Computed values

[HSE06 + one-dimensional multiphonon theory] 3C-SiC (F-43m), Pt on Si's site, net spin 0 μB at charge +2 and 1 μB at charge +1 (remark: the same atoms are lower as another defect; the carrier changes its orbital on the way; such values missed their lab check badly, and real capture can be far faster): hole trapping cross-section at room temperature, direct multiphonon mechanism, trap charge +1 before capture = 6.1e-19 cm², hole trapping cross-section at 150 K, direct multiphonon mechanism, trap charge +1 before capture = 1.1e-19 cm², hole trapping cross-section at 450 K, direct multiphonon mechanism, trap charge +1 before capture = 1.7e-18 cm², direct multiphonon hole capture coefficient at room temperature for the defect in charge state +1 = 5.4e-12 cm³/s, apparent activation energy Eσ for hole capture at charge +1, from the cross-section near 300 K = 0.06 eV
[r²SCAN + one-dimensional multiphonon theory with HSE06 coupling] alpha-GaN, B_{Ga}-Fe_{Ga} complex, total magnetic moment 5 μB for q = 0 and 4 μB for q = -1 (remark: other routes probably dominate; such values missed their lab check badly, and real capture can be far faster): direct nonradiative multiphonon electron capture cross section at room temperature, initial charge state 0 = 8.1e-20 cm²
[DD-r²SCAN + one-dimensional multiphonon theory with HSE06 coupling] monoclinic HfO2 (P2_1/c, no. 14), H_{i}-O_{i} complex, total magnetic moment 1 μB for q = -2 and 0 μB for q = -3, metastable configuration at q = -2 (remark: one charge is never the lowest (negative U); the pair isn't bound at some charges; such values missed their lab check badly, and real capture can be far faster): direct nonradiative multiphonon electron capture cross section at room temperature, initial charge state -2 = 2.2e-20 cm²
[r²SCAN + one-dimensional multiphonon theory with HSE06 coupling] α-Al2O3, La_{Al}-V_{O} complex, total magnetic moment 0 μB for q = 0 and 1 μB for q = -1 (remark: such values missed their lab check badly, and real capture can be far faster): direct nonradiative multiphonon electron capture cross section at room temperature, initial charge state 0 = 6.5e-17 cm²